Computed values

We ran r2SCAN-D4//ωB97X-D3(BJ) on the gas-phase ligand exchange RhCl3 + BH3 → RhHCl2 + BH2Cl (remark: not checked against measurements; a ground state's spin is unsure; part of the path wasn't followed, so the barrier may be higher) and found that its transition-state enthalpy at 298 K (relative to the separated reactants, triplet path) is -91.5 kJ/mol. We ran r2SCAN-D4//ωB97X-D3(BJ) on the gas-phase ligand exchange MoOCl3 + BH3 → MoH(O)Cl2 + BH2Cl (remark: not checked against measurements) and found that its transition-state enthalpy at 298 K (relative to the separated reactants, doublet path, step 2 of 2) is -76.3 kJ/mol. We ran PBE0-D3(BJ)//ωB97X-D3(BJ) on the gas-phase silylation Ir(acac)(CO)2 + SiH4 → Ir(SiH3)(CO)2 + Hacac (Hacac: acetylacetone (enol), acac: acetylacetonate) (remark: not checked against measurements) and found that its ΔHTS (298 K, singlet, step 1 of 2, vs. separated reactants) is 52.4 kJ mol⁻¹. We ran PW6B95-D3(BJ)//ωB97X-D3(BJ) on the gas-phase ligand exchange Pt(MeCp)(CH3)3 + Al(CH3)2Cl → Pt(MeCp)(CH3)2Cl + Al(CH3)3 (remark: not checked against measurements) and found that its ΔHTS (298 K, singlet, step 2 of 2, vs. separated reactants) is 69.7 kJ mol⁻¹. When gas-phase ligand exchange between WF₆ and AlH(CH₃)₂ to form WHF₅ and Al(CH₃)₂F is calculated with PW6B95-D3(BJ)//ωB97X-D3(BJ) (remark: not checked against measurements), the ΔHTS (298 K, singlet, step 1 of 2, vs. separated reactants) is -3.6 kJ mol⁻¹. When the gas-phase ligand exchange Ir(acac)(CO)2 + AlCl3 → IrCl(CO)2 + Al(acac)Cl2 (acac: acetylacetonate) is calculated with PW6B95-D3(BJ)//ωB97X-D3(BJ) (remark: not checked against measurements), the ΔHTS (298 K, singlet, step 2 of 2, vs. separated reactants) is -129.8 kJ mol⁻¹. We ran PW6B95-D3(BJ)//ωB97X-D3(BJ) on the gas-phase reaction Hf(N(CH3)2)3Cp + SiH(NH2)3 → HfH(N(CH3)2)2Cp + Si(NH2)3(N(CH3)2) (second reactant: a molecular model of a hydride on nitride; surface modeled: silicon nitride) (remark: not checked against measurements) and found that its ΔHTS (298 K, singlet, step 2 of 2, vs. separated reactants) is 8.5 kJ mol⁻¹. When the gas-phase addition MoOF4 + BH3 → MoH(BH2O)F4 is calculated with ωB97M-V//ωB97X-D3(BJ) (remark: not checked against measurements), the ΔHTS (298 K, singlet, step 2 of 2, vs. separated reactants) is 25.8 kJ mol⁻¹.